- zinc-blende gallium arsenide (F-43m, cubic), defect pair of a sulfur-on-arsenic substitution and a magnesium-on-gallium substitution (S_As–Mg_Ga), charge 0, atom: S with 3 Ga at 2.45 Å and 1 Mg at 2.49 Å, part of the defect: r2SCAN S Bader charge q (ground state) -1.04 e
- uncovered (111) face of In2O3 in its bixbyite form, S atom (bonded to H and C, and to In of the surface; donating an H bond to O) of intact adsorbed EtSH, coverage 0.56 per nm²: r²SCAN on r²SCAN+rVV10 geometries (remark: at best metastable, as a reacted form is lower) ground-state QTAIM charge of S -0.09 e, final-state partial charge on S from Bader analysis, including the charge of the core hole -0.09 e, increase in the adsorbate's Bader electron population with the core hole (an overestimate of the charge transfer) 0.27